Simulation summary

When TiVMn$_2$ (space group P4/mmm, no. 123) is calculated with DFT (r2SCAN), the hydrostatic bulk modulus is 40.8 GPa and the universal anisotropy index is 0.64. When InBi$_4$ (space group C2/m, no. 12) is calculated with r2SCAN+rVV10, the hydrostatic bulk modulus is 29.0 GPa and the universal anisotropy index is 14. We ran DFT (r2SCAN) on TiV$_2$Mn$_3$ (space group P4/mmm, no. 123) and found that its hydrostatic bulk modulus is 49.3 GPa. When Co$_6$OF$_{11}$ (space group Amm2, no. 38) is calculated with r2SCAN+U, the hydrostatic bulk modulus is 119 GPa.